1. aqueous-phase rupture of the In–O linkage in In(OH)2(H2O)-OIn(OH)2(H2O), a cluster mimicking In2O3, by a pair of HF molecules, pathway with the new ligand coordinating to the metal first, 3 additional explicit waters, preformed etchant complex at 1 mol/L: LC-ωPBE-D3(BJ)/SMD//B3LYP-D4 (remark: this method missed its lab check; the metal has fewer neighbors than in many solids, so may react far more easily than its film; the metal may hold too few waters; ωB97M-V's barriers on metals are below measured ones; forms with a further bridge, which can be much lower, were left out) Gibbs free energy of activation ΔG‡ at 25 °C for the greatest climb from the reactants or any previously reached minimum 37.9 kJ mol⁻¹, log10 k (Eyring, per bond, k in s⁻¹, 25 °C, 1 M preassociated etchant) 6.1